HZO in Pc, La_{Zr}–Y_{Zr} complex, polar orthorhombic phase, Hf and Zr in alternate (001) planes, charge -1, spin 1/2, about C1 symmetry, nucleus: Zr with 7 O at 2.05 to 2.21 Å, 3.11 Å from the atom with the most spin | DD-PBE0 on HSE06 geometries (remark: this charge is never the stable one) | quadrupole coupling eQVzz/h of ⁹¹Zr: 12.3 MHz | net spin on the atom (in its Voronoi cell): -0.006 electrons